DFT results

With DFT (r2SCAN), we obtain for Ba2CeOsO6 (space group Fm-3m) a calculated density of 7.69 g/cm^3, an energy relative to the most stable decomposition products of -2 meV atom⁻¹ and a cohesive energy per atom of 6.05 eV atom⁻¹.
Calculations on O3PbRa (space group Pm-3m, No. 221) with r²SCAN+rVV10 yield a calculated density of 9.92 g/cm^3, a cohesive energy per atom of 4.59 eV atom⁻¹ and a DOS(EF) of 0.108 per eV per atom.
With r²SCANh, we obtain for Ba31LaTi7BN32 (space group P1) a calculated density of 5.68 g/cm^3 and an energy relative to the most stable decomposition products of 87 meV atom⁻¹.
With DFT (PBEsol), we obtain for VPt8 (space group I4/mmm) a calculated density of 20.20 g/cm^3, an energy relative to the most stable decomposition products of -43 meV atom⁻¹ and a DOS(EF) of 1.02 per eV per atom.